Calculated properties

## Al2Fe2SiTe2 (space group P-3m1), double counting: fixed, bands: r2scan, kelvin: 600, wavelength: 5000
r2SCAN+DMFT at 600 K with no U on the anions and a fixed double counting, paramagnetic, from the conductivity under 0.5 eV results
plasma energy of the conductivity under 0.5 eV by DMFT: 2.70 eV

## HfTi3N5 (space group Cm)
r2SCAN+DMFT at 600 K with no U on the anions, paramagnetic, from the conductivity under 0.5 eV results
plasma energy of the conductivity under 0.5 eV by DMFT: 3.03 eV